{"formula": "defect chalcopyrite HgGa2Te4", "case": "temperature: 300", "xc": "Boltzmann equation in r2SCAN", "isotropic average of the lattice thermal conductivity tensor at 300 K (Boltzmann transport, r2SCAN meta-GGA) [W m-1 K-1]": 1.91, "lowest directional κ_L at 300 K (r2SCAN, phonon BTE) [W m-1 K-1]": 1.88, "lattice thermal conductivity anisotropy ratio κ_max/κ_min at 300 K (BTE, r2SCAN)": 1.02, "mean phonon Γ/ω (r2SCAN, 300 K) [%]": 1.4}
{"formula": "orthorhombic Mn3C", "sg": "Pnma", "xc": "r²SCAN", "remark": "the magnetic order is undecided", "maximum atomic magnetic moment μ_max [μ_B]": 2.86, "μ_0M_s [T]": 0.73, "absolute spin polarisation at the Fermi level [%]": 18}
{"formula": "monoclinic InGaTe3", "sg": "Cc", "xc": "PBEsol, with HSE06's band energies", "remark": "not converged", "μ_n from full matrix elements, maximum over axes [cm²/(V s)]": 310}
{"formula": "tetragonal CaCu4Al8", "sg": "I4/mmm", "xc": "G0W0 from r2SCAN", "hot-electron lifetime at 2 eV (G0W0) [fs]": 14.4, "G₀W₀ IMFP for 2 eV electrons [nm]": 11.6, "G₀W₀ IMFP for 5 eV electrons [nm]": 1.5, "hot-hole lifetime at 2 eV (G0W0) [fs]": 16.7, "G0W0 hole inelastic mean free path at 2 eV [nm]": 9.5}